Calculated properties

DFT-r2SCAN predicts that orthorhombic Al2O5Si (space group #44) has a net magnetic moment of 0.00 μB/atom.

DFT-r2SCAN predicts that cubic O6RbTe2 (space group #227) has a net magnetic moment of 0.00 μB/atom.

DFT-r2SCAN predicts that Hf2BN (space group R-3m) has a net magnetic moment of 0.00 μB/atom.

DFT-r2SCAN predicts that hexagonal Li2Cu intermetallic (space group #191) has a net magnetic moment of 0.00 μB/atom.

DFT-r2SCAN gives orthorhombic GeSnTe2Th2 (space group #25) a net magnetic moment of 0.00 μB/atom.

DFT-r2SCAN predicts that rhombohedral Co3Ni4CuSi16 (cobalt nickel copper silicide) (space group #166) has a net magnetic moment of 0.00 μB/atom.

DFT-r2SCAN gives rhombohedral F3O3TaW (space group #160) a net magnetic moment of 0.00 μB/atom.

DFT-r2SCAN gives orthorhombic CsInBi2Sb2 (cesium indium bismuth antimonide) (space group #62) a net magnetic moment of 0.00 μB/atom.